| Formula | Symmetry | System | Theory | Remark | Result |
|---|---|---|---|---|---|
| RhTeS2 | R-3m, #166 | (11-20) surface plane, film thickness 10.6 Å | PBEsol | - | near-Fermi-level density of states (DOS, window half-width ≈ 0.2 eV) 0.433 states/eV per atom |
| Ta4NbMo5 | P4/mmm | - | vdW-DF2 | - | near-Fermi-level density of states (DOS, window half-width ≈ 0.2 eV) 0.676 states/eV per atom |
| PdAuIn | R-3m, #166 | (11-20) surface plane, film thickness 4.4 Å | HSE06 | - | near-Fermi-level density of states (DOS, window half-width ≈ 0.2 eV) 0.450 states/eV per atom |
| Pt5Al | P4/mmm, #123 | (110) surface plane, film thickness 7.9 Å | HSE06 | doubtful | near-Fermi-level density of states (DOS, window half-width ≈ 0.2 eV) 0.529 states/eV per atom |
| ZrTa4C5 | I4/mmm, #139 | (110) surface plane, film thickness 9.0 Å | r2SCAN+SOC | - | near-Fermi-level density of states (DOS, window half-width ≈ 0.2 eV) 0.249 states/eV per atom |
| ThCr2Si2-type BaRu2As2 | - | (101) surface plane, film thickness 7.8 Å | r2SCAN+rVV10 | - | near-Fermi-level density of states (DOS, window half-width ≈ 0.2 eV) 0.786 states/eV per atom |
| InGaAs2 | R-3m, #166 | (11-20) surface plane, film thickness 5.8 Å | r2SCAN | - | near-Fermi-level density of states (DOS, window half-width ≈ 0.2 eV) 0.377 states/eV per atom |
| Rh5Zn4Si | P4/mmm, #123 | (110) surface plane, film thickness 4.2 Å | rev-vdW-DF2 | doubtful | near-Fermi-level density of states (DOS, window half-width ≈ 0.2 eV) 1.125 states/eV per atom |
| YAu3Ga2 | C2/m, #12 | (100) surface plane, film thickness 22.9 Å | HSE06 | - | near-Fermi-level density of states (DOS, window half-width ≈ 0.2 eV) 0.292 states/eV per atom |
| PtAg3 | Pm-3m, #221 | (311) surface plane, film thickness 7.3 Å | PBEsol | - | near-Fermi-level density of states (DOS, window half-width ≈ 0.2 eV) 0.343 states/eV per atom |
| MgPd2Ag6 | C2/m, #12 | (001) surface plane, film thickness 12.0 Å | PBEsol | - | near-Fermi-level density of states (DOS, window half-width ≈ 0.2 eV) 0.313 states/eV per atom |
| Fe2Ir3 | R-3m, #166 | (0001) surface plane, film thickness 10.6 Å | PBEsol | - | near-Fermi-level density of states (DOS, window half-width ≈ 0.2 eV) 1.237 states/eV per atom; spin polarization ratio near the Fermi energy 22.15 %; largest atomic spin magnetic moment 2.242 μ_B |